crystal, symmetry, system, theory, result
Zr2PtPdGa2, "P-6m2, no. 187", -, SevenNet-l3i5 (machine-learned potential), shear modulus (VRH average) 28.19 GPa; Young's modulus (Voigt–Reuss–Hill average) 79.05 GPa; c11 223.3 GPa; c12 154.1 GPa; c13 105.6 GPa; c33 128.6 GPa
Fe4Ni3Pt2, Imm2, -, MACE-MPA-0 (machine-learned potential), shear modulus (VRH average) 76.51 GPa; Young's modulus (Voigt–Reuss–Hill average) 202.1 GPa; VRH Poisson's ratio 0.321; aggregate compressional wave velocity VP 5.019 km/s; polycrystalline shear wave velocity 2.578 km/s; Debye temperature derived from elastic moduli 368.9 K
Zr2P2Te, Immm, -, PET-OMat-S (machine-learned potential), shear modulus (VRH average) 36.46 GPa; Young's modulus (Voigt–Reuss–Hill average) 90.39 GPa; VRH Poisson's ratio 0.239; aggregate compressional wave velocity VP 4.670 km/s; polycrystalline shear wave velocity 2.733 km/s; Debye temperature derived from elastic moduli 307.3 K
CoSb2O6, P-31m, -, r2SCAN meta-GGA, shear modulus (VRH average) 64.57 GPa; Young's modulus (Voigt–Reuss–Hill average) 169.0 GPa; c11 314.8 GPa; c12 161.9 GPa; c13 78.79 GPa; c33 166.7 GPa
Ti6Cr5Al, "Immm, no. 71", -, SevenNet-0 (machine-learned potential), shear modulus (VRH average) 19.61 GPa; Young's modulus (Voigt–Reuss–Hill average) 56.49 GPa; VRH Poisson's ratio 0.440; aggregate compressional wave velocity VP 5.737 km/s; polycrystalline shear wave velocity 1.879 km/s; Debye temperature derived from elastic moduli 262.3 K
cubic K2SnCl6, "Fm-3m, no. 225", -, GGA-PBEsol, shear modulus (VRH average) 7.78 GPa; Young's modulus (Voigt–Reuss–Hill average) 19.97 GPa; c11 22.66 GPa; c12 11.75 GPa; c44 9.86 GPa
BaCaTe2, "P4/mmm, no. 123", lattice parameters set to BaSrTe2 values, vdW-DF-C09, shear modulus (VRH average) 21.96 GPa; Young's modulus (Voigt–Reuss–Hill average) 54.11 GPa; c11 57.91 GPa; c12 31.50 GPa; c13 10.81 GPa
BaSrTa2O6, P4/mmm, -, MACE-MPA-0 (machine-learned potential), shear modulus (VRH average) 71.33 GPa; Young's modulus (Voigt–Reuss–Hill average) 187.9 GPa; c11 321.2 GPa; c12 97.05 GPa; c13 95.61 GPa; c33 320.4 GPa
Tl4CdHgS4, "P2/m, no. 10", -, r2SCAN meta-GGA, shear modulus (VRH average) 6.03 GPa; Young's modulus (Voigt–Reuss–Hill average) 16.09 GPa; median optical transition energy 4.026 eV; VRH Poisson's ratio 0.334; aggregate compressional wave velocity VP 1.819 km/s
K4Sn4As2SbP, "Cm, no. 8", -, PET-OMat-S (machine-learned potential), shear modulus (VRH average) 13.56 GPa; Young's modulus (Voigt–Reuss–Hill average) 34.17 GPa; VRH Poisson's ratio 0.260; aggregate compressional wave velocity VP 3.290 km/s; polycrystalline shear wave velocity 1.874 km/s; Debye temperature derived from elastic moduli 192.4 K
TiTaGaC, "P-3m1, no. 164", -, PET-MAD-S 1.6 (machine-learned potential), shear modulus (VRH average) 106.4 GPa; Young's modulus (Voigt–Reuss–Hill average) 260.6 GPa; c11 276.7 GPa; c12 82.16 GPa; c13 100.3 GPa; c33 307.8 GPa
FeCu2Au, "R-3m, no. 166", -, EAM (force field), shear modulus (VRH average) 30.14 GPa; Young's modulus (Voigt–Reuss–Hill average) 83.84 GPa; c11 177.2 GPa; c12 103.1 GPa; c13 94.57 GPa; c33 217.9 GPa
CoRuAgCu, "Pmm2, no. 25", -, SevenNet-0 (machine-learned potential), shear modulus (VRH average) 35.93 GPa; Young's modulus (Voigt–Reuss–Hill average) 99.44 GPa; VRH Poisson's ratio 0.384; aggregate compressional wave velocity VP 4.376 km/s; polycrystalline shear wave velocity 1.901 km/s; Debye temperature derived from elastic moduli 266.2 K
Al7AsSb6, "I-4m2, no. 119", -, MACE-MPA-0 (machine-learned potential), shear modulus (VRH average) 25.58 GPa; Young's modulus (Voigt–Reuss–Hill average) 66.51 GPa; c11 94.36 GPa; c12 27.83 GPa; c13 44.42 GPa; c33 77.03 GPa
Fe5Ga2Si, "I4/mmm, no. 139", -, SevenNet-0 (machine-learned potential), shear modulus (VRH average) 51.64 GPa; Young's modulus (Voigt–Reuss–Hill average) 140.2 GPa; c11 264.5 GPa; c12 100.5 GPa; c13 148.7 GPa; c33 170.2 GPa
CuLi2InF6, "R3, no. 146", -, SevenNet-0 (machine-learned potential), shear modulus (VRH average) 13.54 GPa; Young's modulus (Voigt–Reuss–Hill average) 37.04 GPa; c11 81.34 GPa; c12 44.69 GPa; c13 28.19 GPa; c33 65.08 GPa
Ga7P2As3Sb2, "R3m, no. 160", -, PET-MAD-S 1.6+D3(BJ) (machine-learned potential), shear modulus (VRH average) 39.49 GPa; Young's modulus (Voigt–Reuss–Hill average) 98.36 GPa; c11 121.9 GPa; c12 37.82 GPa; c13 30.67 GPa; c33 138.1 GPa
LuMoN3, "Ama2, no. 40", -, PET-OMAD-S (machine-learned potential), shear modulus (VRH average) 63.10 GPa; Young's modulus (Voigt–Reuss–Hill average) 160.4 GPa; VRH Poisson's ratio 0.271; aggregate compressional wave velocity VP 5.157 km/s; polycrystalline shear wave velocity 2.891 km/s; Debye temperature derived from elastic moduli 399.7 K
NaCuNiSe2, "Cm, no. 8", -, SevenNet-0 (machine-learned potential), shear modulus (VRH average) 14.73 GPa; Young's modulus (Voigt–Reuss–Hill average) 39.97 GPa; highest Γ-point phonon frequency of the simulation cell 188.2 1/cm; VRH Poisson's ratio 0.357; aggregate compressional wave velocity VP 3.561 km/s; polycrystalline shear wave velocity 1.681 km/s
Zr2Co3NiSi4, P-4m2, -, GGA-PBEsol, shear modulus (VRH average) 106.4 GPa; Young's modulus (Voigt–Reuss–Hill average) 269.1 GPa; c11 299.5 GPa; c12 108.5 GPa; c13 142.5 GPa; c33 333.5 GPa
LaMn2Sn2, I4/mmm, -, PET-OMat-S (machine-learned potential), shear modulus (VRH average) 23.79 GPa; Young's modulus (Voigt–Reuss–Hill average) 62.10 GPa; VRH Poisson's ratio 0.305; aggregate compressional wave velocity VP 3.515 km/s; polycrystalline shear wave velocity 1.861 km/s; Debye temperature derived from elastic moduli 216.2 K
Ti5Ru4Al, P4/mmm, -, MACE-MPA-0 (machine-learned potential), shear modulus (VRH average) 76.99 GPa; Young's modulus (Voigt–Reuss–Hill average) 202.7 GPa; c11 324.9 GPa; c12 123.1 GPa; c13 139.7 GPa; c33 221.3 GPa
BaHSI, "P6_3mc, no. 186", -, SevenNet-0 (machine-learned potential), shear modulus (VRH average) 3.01 GPa; Young's modulus (Voigt–Reuss–Hill average) 8.44 GPa; c11 20.76 GPa; c12 13.41 GPa; c13 10.39 GPa; c33 18.37 GPa
ZnRh7, Fm-3m, -, HSE06 hybrid DFT, shear modulus (VRH average) 140.4 GPa; Young's modulus (Voigt–Reuss–Hill average) 358.2 GPa; c11 404.6 GPa; c12 197.1 GPa; c44 171.9 GPa; VRH Poisson's ratio 0.276
Rb5RhSO2, P4/mmm, -, r2SCAN meta-GGA, shear modulus (VRH average) 10.80 GPa; Young's modulus (Voigt–Reuss–Hill average) 28.16 GPa; c11 43.81 GPa; c12 6.99 GPa; c13 13.82 GPa; c33 63.79 GPa
K3Tl2Br5, I4/mmm, -, MACE-MPA-0 (machine-learned potential), shear modulus (VRH average) 5.70 GPa; Young's modulus (Voigt–Reuss–Hill average) 15.18 GPa; c11 22.50 GPa; c12 16.14 GPa; c13 6.04 GPa; c33 33.63 GPa
MnFe4Co4Ni, "P4mm, no. 99", -, PET-OMat-S (machine-learned potential), shear modulus (VRH average) 56.20 GPa; Young's modulus (Voigt–Reuss–Hill average) 147.8 GPa; c11 237.5 GPa; c12 29.27 GPa; c13 120.9 GPa; c33 188.9 GPa
AsS2, "P2_1, no. 4", -, rev-vdW-DF2, shear modulus (VRH average) 14.18 GPa; Young's modulus (Voigt–Reuss–Hill average) 34.28 GPa; VRH Poisson's ratio 0.208
B4P3As, "Amm2, no. 38", lattice parameters set to B4P3Sb values, GFN1-xTB (tight binding), shear modulus (VRH average) 119.8 GPa; Young's modulus (Voigt–Reuss–Hill average) 268.2 GPa; VRH Poisson's ratio 0.120; aggregate compressional wave velocity VP 9.105 km/s; polycrystalline shear wave velocity 5.985 km/s
Li3GaH6, "C2/m, no. 12", -, PET-OMat-S (machine-learned potential), shear modulus (VRH average) 17.16 GPa; Young's modulus (Voigt–Reuss–Hill average) 44.51 GPa; VRH Poisson's ratio 0.297; aggregate compressional wave velocity VP 5.649 km/s; polycrystalline shear wave velocity 3.036 km/s; Debye temperature derived from elastic moduli 492.3 K
CoNi4Au3, "Cmmm, no. 65", -, EAM (force field), shear modulus (VRH average) 38.73 GPa; Young's modulus (Voigt–Reuss–Hill average) 106.5 GPa; VRH Poisson's ratio 0.374; aggregate compressional wave velocity VP 3.736 km/s; polycrystalline shear wave velocity 1.674 km/s; Debye temperature derived from elastic moduli 237.4 K
LuS2, "C2/m, no. 12", -, MACE-MPA-0 (machine-learned potential), shear modulus (VRH average) 31.69 GPa; Young's modulus (Voigt–Reuss–Hill average) 83.81 GPa; VRH Poisson's ratio 0.322; aggregate compressional wave velocity VP 4.469 km/s; polycrystalline shear wave velocity 2.288 km/s; Debye temperature derived from elastic moduli 272.9 K